DFT results

r²SCAN+rVV10 gives AcTeCl (space group No. 129) an effective mass of conduction electrons within the a–b plane of 0.31 m_0 and a m_e*[001] of 0.76 m_0. r²SCAN+rVV10 shifted to the HSE06 gap predicts that K₂SrZrSe₄ (space group No. 10) has a principal index of refraction at λ = 589 nm with vibration direction 41° from c of 2.46, a n_b(589 nm) of 2.77 and a refractive index n at 24° from [100] (λ = 589 nm) of 2.84. r²SCAN+U+rVV10 gives NaFe₂Cl₆ (space group No. 5) a Neel temperature of 18 K, a mean-field ordering temperature of 64 K, a Weiss constant θ of -68 K, a magnon bandwidth of 7.6 meV, a speed of the fastest magnons of 2.7 km/s and a minimum spin-wave velocity of 1.1 km/s. r²SCAN predicts that SrCaSi₂P₄ (space group No. 82) has an electron density-of-states effective mass of 2.4 m_0, an effective DOS N_c (T = 300 K) of 9.2e+19 per cm³, a gap to the next-higher conduction band of 0.27 eV, a m_h* of 0.48 m_0, a valence band DOS mass of 0.50 m_0 and a N_v at 300 K of 8.8e+18 per cm³. r²SCAN+rVV10 predicts that CsAg₂I₂Cl (space group No. 63) has a nearest-neighbour Ag–Cl distance of 2.73 Å, a nearest-neighbour Ag–I distance of 2.78 Å and a nearest-neighbour Cs–Cl distance of 3.79 Å. r²SCAN gives ZnGa₁₄Sn (space group No. 123) a per-atom electron population of the occupied Sn(5s) states of 1.4, an occupied Sn 5s band centre relative to E_F of -6.63 eV, a per-atom electron population of the occupied Sn(5p) states of 2.3 and an occupied Sn 5p band centre relative to E_F of -4.31 eV. r²SCAN gives IrPt₄Cu₃ (space group No. 139) a density of states at the Fermi energy of 0.51 per eV per atom. r²SCAN shifted to the HSE06 gap predicts that La₂InO₂ (space group No. 139) has a calculated onset–gap separation (E_onset − E_gap) of 0.13 eV, a photon energy at which the direct absorption coefficient reaches 10 μm⁻¹ of 0.43 eV and an ideal solar cell efficiency for a 0.5 μm thick absorber with direct absorption only of 0.5 %. r²SCAN gives KTl₃F₆ (space group No. 87) a ΔE(VB1–VB2) of 0.25 eV. r²SCAN+rVV10 gives Sr₃GeCl₂ (space group No. 71) an atomic volume of 30.7 Å³/atom. r²SCAN predicts that Ti₂C (space group No. 62) has an average Bader volume of Ti of 12.6 Å³ and an average Bader volume of C of 14.6 Å³. HSE predicts that Ag₃CrCl₂F₆ (space group No. 12) has a largest unsigned sphere-projected magnetic moment among chromium sites of 1.82 μB, a largest unsigned sphere-projected magnetic moment among silver sites of 0.29 μB and a largest unsigned sphere-projected magnetic moment among chlorine sites of 0.15 μB.